crystal; case; functional; remark; log10 of the Ru(0001)/Si3N4 uptake rate ratio at 150 °C
bare Ru(0001) versus amorphous Si3N4 with 4.3 NH2 and 4.3 NH per nm²; "initial uptake of bis(ethylcyclopentadienyl)ruthenium after the inhibitor butanoic acid (100 Pa; a layer with a one-molecule gap in each cell wherever it stays), precursor at 10 Pa"; transition-state theory on optB88-vdW//r²SCAN+rVV10 (no better than guessing on published processes); "r2SCAN+rVV10 missed its lab check on sticking probabilities; first steps on ideal surfaces, not a film's selectivity; one patch of a glass that a learned potential made; the slab has a lower form; this approach missed its lab check on selectivity; uptake on Ru(0001) is rough; uptake on Si3N4 may be too high"; 15.8